First-principles data

compound	space group	case	theory	remark	result
ordered Hf$_{0.8}$Zr$_{0.2}$Se$_{2}$	C2/m	nanosheet, 1 layer	PBE0@PBE	-	valence band maximum below the vacuum level 6.4 eV
Zn$_{5}$AuNi$_{6}$	P2/m	(001) face, 18.7 Å film	hybrid DFT (HSE06)	doubtful: the cell's symmetry or starting geometry may have kept it from a lower structure	workfunction 4.7 eV
K$_{5}$HBr$_{4}$	I4/mmm	(001) face, 16.0 Å film	DFT-PBEsol	-	electron affinity (EA) 1.4 eV
Cs2Se2O5	P1	Sb substituting for Se (6-fold site), 1 in 6	MS0	-	total magnetic moment per cell 1 μ_B; highest spin moment of any atom 0.310 μ_B